AlB2-type yttrium disilicide (10-11) on a tin dioxide (100) substrate | r2SCAN+rVV10 with HSE06 band edges (remark: this method failed a lab check: a barrier's change between two metals on one substrate) | n-SBH -0.422 eV | p-SBH 3.28 eV
hafnium(0001) on a CaMg2Bi2(0001) substrate | r2SCAN+rVV10 with HSE06 band edges (remark: this method failed a lab check: a barrier's change between two metals on one substrate) | n-SBH 0.418 eV